According to PBEsol, cubic Cr4CdMgSe8 in F-43m, #216 has a crystallographic density D_x of 5.374 g cm⁻³, a mean nearest-neighbour distance of 2.524 Å, a lattice parameter along the a axis of 10.65 Å, an average distance from Cd to its 4 nearest neighbors of 2.592 Å and an average distance from Mg to its 4 nearest neighbors of 2.554 Å.

At the PBE+D3(BJ) level, orthorhombic ReMoHfWSe8 in Pmm2, #25 shows a crystallographic density D_x of 8.646 g cm⁻³, a mean nearest-neighbour distance of 2.545 Å, a lattice parameter along the a axis of 3.371 Å, a b of 12.46 Å, a length of lattice vector c of 5.838 Å and an average distance from Mo to its 6 nearest neighbors of 2.550 Å.

According to PBEsol, monoclinic Al3InAs2P2 in C2, #5 has a crystallographic density D_x of 3.722 g cm⁻³, a mean nearest-neighbour distance of 2.412 Å, a lattice parameter along the a axis of 12.63 Å, a b of 5.669 Å, a length of lattice vector c of 5.670 Å and a conventional unit-cell parameter β of 116.5 °.

At the PBEsol level, tetragonal Ti2Pb2Ca3SrO12 in P-4, #81 shows a crystallographic density D_x of 5.996 g cm⁻³, a mean nearest-neighbour distance of 2.066 Å, a lattice parameter along the a axis of 5.568 Å, a length of lattice vector c of 8.129 Å, an average distance from Sr to its 8 nearest neighbors of 2.666 Å and an average distance from Ca to its 8 nearest neighbors of 2.615 Å.